Within optB88-vdW//rev-vdW-DF2, Al(CH3)I* → Al(CH3)* + I* on Al/Sc-terminated Al3Sc(111) (remark: the same calculation in rev-vdW-DF2 missed its lab check) is found to have an activation barrier relative to the adsorbed reactant of 0.07 eV.

A substitutional zinc dopant complexed with a substitutional tin dopant in diamond cubic silicon (charge -1, spin 1/2, about C3v symmetry, nucleus: Si with 4 Si at 2.35 to 2.36 Å, 3.91 Å from the atom with the most spin, mean of 3 alike) was studied in DD-PBE0 on HSE06 geometries, where its Voronoi atomic spin population ρ equals 0.029 electrons.

Within rev-vdW-DF2, Ge on B's site in free-standing monolayer h-BN (remark: such values missed their lab check) is found to have a trap level E_t − E_v (1+/0) of 0.08 eV, a Fermi-level position of the +1/0 charge-state transition, with the vacuum level as zero of -5.89 eV, a trap level E_t − E_v (0/1-) of 2.33 eV and a Fermi-level position of the 0/-1 charge-state transition, with the vacuum level as zero of -3.64 eV.

Within HSE, a hydrogen interstitial defect complexed with a silicon vacancy in zincblende SiGe (an ordered alloy, charge 0, spin 1/2, about Cs symmetry, nucleus: Si with 4 Ge at 2.40 to 2.41 Å, 6.08 Å from the atom with the most spin, mean of 2 alike) (remark: the isotropic part lacks core polarization) is found to have a ²⁹Si a_iso of -12.0 MHz and a ²⁹Si anisotropic HFCC A_aniso (A∥ = A_iso + 2A_aniso) of -2.43 MHz.

the saddle point for the gas-phase Nb(CH3)3Cl2 + SiH4 → Nb(SiH3)(CH3)3Cl + HCl silylation reaction (on the singlet potential energy surface) was studied in ωB97X-D3(BJ), where its d(Nb–Cl) of the breaking bond equals 3.32 Å, its MBO(Nb–Cl) for the breaking bond equals 0.23, its d(H–Si) of the breaking bond equals 2.16 Å, its MBO(H–Si) for the breaking bond equals 0.07, its distance between the Nb and Si atoms of the bond being made equals 2.59 Å and its Nb–Si Mayer bond order (forming bond) equals 0.96.

An O atom (bonded to 2 Ga and 1 Zn; 2.62 Å from the defect) at an O vacancy holding two H (charge +2; as one H on metal and a hydroxyl; the missing O was bonded to 1 In and 2 Ga; nearest metals Ga at 1.9 Å, Ga at 2.1 Å, In at 2.3 Å, Zn at 2.9 Å and Zn at 3.1 Å) in amorphous InGaZnO4 was studied in HSE06 on r2SCAN geometries (remark: such values missed their lab check; a learned potential made the glass; includes a lasting rearrangement of the glass), where its ¹⁷O quadrupolar coupling constant C_Q equals 4.85 MHz.

Within r²SCAN, Cu-for-Ru substitution at the CSL interface of RuAl(110) and TiN(111) (N-terminated) (areal solute density 1/1.64 nm⁻², commensurate 13:21 surface cells, θ = 11.3°, ε(TiN) = 1.7%, -1.2%) (remark: not checked against measurements; an idealized interface, with no sites tried inside the TiN; the host has moments that may be an artifact) is found to have an E_seg,FS (substitutional site in bulk RuAl, solute on the RuAl fracture surface, negative if favourable) of -0.49 eV.

hexagonal SiC (silicon carbide) [P6_3mc, No. 186] (4H, (11-22)[11-2-3] shear, all other stress components relaxed) was studied in r²SCAN, where its modulus of rigidity at low strain equals 191 GPa.